Compound & Functional & Remark & Result \\
\hline
Fm3̄m CdF₂(110)/Pna2₁ CdP₂(100) & r2SCAN+rVV10 & - & work per unit area to separate the interface into two free surfaces 0.949 J/m2; shortest film–substrate distance 2.31 Å; interfacial dipole shift -0.211 eV \\
C2/m Nb₂Se(100)/I4̄2m Cu₂CdSnTe₄(101) & r2SCAN+rVV10 & this method failed a lab check: work of separation & work per unit area to separate the interface into two free surfaces 1.29 J/m2 \\
P63/mmc BN(0001) on P63mc MgTe(10-10) & r2SCAN+rVV10 & - & work per unit area to separate the interface into two free surfaces 0.284 J/m2; shortest film–substrate distance 2.52 Å; interfacial dipole shift -1.16 eV \\
Fm3̄m KBr(110)/Fm3̄m Mg₂Sn(110), lattice match 2 & r2SCAN+rVV10 & - & work per unit area to separate the interface into two free surfaces 0.554 J/m2; shortest film–substrate distance 2.92 Å; interfacial dipole shift -1.97 eV \\
P3̄m1 CaZn₂P₂(0001)/P6₃/mmc InSe(0001) & r2SCAN+rVV10 & - & work per unit area to separate the interface into two free surfaces 0.446 J/m2; shortest film–substrate distance 2.75 Å; interfacial dipole shift 0.549 eV \\
Fm3̄m CaO(100)/P4̄m2 Si₃Ge(110) [diamond structure (100)] & r2SCAN+rVV10 & - & work per unit area to separate the interface into two free surfaces 1.34 J/m2; shortest film–substrate distance 1.75 Å; interfacial dipole shift -3.27 eV \\
Pnma SrSnO₃(001)/P4₂/mnm SnO₂(100) & r2SCAN+rVV10 & - & work per unit area to separate the interface into two free surfaces 2.32 J/m2; shortest film–substrate distance 2.00 Å; interfacial dipole shift -1.69 eV \\
P-3m1 SiTe2(0001) on F-43m ZnS(111)A & r2SCAN+rVV10 & this method failed a lab check: work of separation & work per unit area to separate the interface into two free surfaces 0.388 J/m2 \\